Within r²SCAN+rVV10, a surface O atom (bonded to 2 Al, and to Si of the adsorbate; accepting an H bond from O; 0.2 Å above the adsorbate-free surface's top heavy atom) beside the adsorbed product of the step O-H* + SiHCl3 → O-SiHCl2* + HCl on hydroxylated α-Al<sub>2</sub>O<sub>3</sub>(0001) slab carrying 15.3 bridging OH groups per square nanometer of surface (θ = 0.73 nm⁻²) (remark: the product may have lower forms) is found to have a shortest O–Al bond of 1.85 Å, a largest bonded O–Al distance of 2.08 Å, a substrate–adsorbate bond distance d(O–Si) of 1.60 Å and a H···A distance as acceptor A in O–H···A of 2.28 Å.